DFT results

compound & space group & theory & strongest Raman line [cm-1] & strongest Raman line percent of area & strongest Raman line efficiency [×10⁻⁹ per cm per sr] & total Raman efficiency [×10⁻⁹ per cm per sr] & mean electronic permittivity \\
\hline
thortveitite-type Ge$_{2}$In$_{2}$O$_{7}$ & C2/m & r2SCAN & 822 & 17 & 38 & 220 & 3.59 \\
HfO$_{4}$Zr & I4$_{1}$md & r2SCAN & 614 & 44 & 200 & 470 & 4.52 \\